{"formula": "K2S2O5", "sg": "P21/m", "case": "H substituting for O (site 1 of 3), 1 in 20", "xc": "DFT-r2SCAN", "net spin moment of the cell [μB]": 1, "largest spin moment on one atom [μB]": 0.169}
{"formula": "cubic AuInZr", "sg": "F-43m, no. 216", "case": "cadmium-for-indium substitution, 1 out of 8", "xc": "r2SCAN+rVV10", "remark": "doubtful: the moment doesn't fit the electron count, so bands are partly filled on this k-mesh", "net spin moment of the cell [μB]": 0.631, "largest spin moment on one atom [μB]": 0.082}
{"formula": "wurtz-stannite CdCu₂S₄Si", "case": "niobium-for-cadmium substitution, 1 out of 4", "xc": "DFT-PBEsol", "net spin moment of the cell [μB]": 1, "largest spin moment on one atom [μB]": 0.568}
{"formula": "alpha-MoNiO₄", "case": "nitrogen-for-oxygen substitution (site 3 of 5), 6.25% N-doped", "xc": "DFT-PBEsol", "net spin moment of the cell [μB]": 7, "largest spin moment on one atom [μB]": 1.500}